Calculated properties

## AcO(NO3) [P-62c]
DFT-r2SCAN results
bulk modulus B: 72 GPa

## La4Rh3 [I-43d]
r²SCAN+rVV10 results
bulk modulus B: 65 GPa